The 24 Ga atoms in amorphous form of InGaZnO₄ (quenched sample no. 2, free of defects) was studied in r²SCAN with semicore states (remark: such values missed their lab check; a learned potential made the glass), where its mean size of the quadrupole coupling C_Q of ⁷¹Ga (over all) equals 19.5 MHz, its mean size of the quadrupole coupling C_Q of ⁷¹Ga (over the 17 bonded to 4 O) equals 19.8 MHz and its mean size of the quadrupole coupling C_Q of ⁷¹Ga (over the 7 bonded to 5 O) equals 18.9 MHz.